Calculated properties

Ca2BiCl (R-3m), gap: own, wavelength: 589, thickness: 500 by r2SCAN+rVV10 with independent particles and r2SCAN+rVV10's gap => electronic permittivity by independent particles 7.38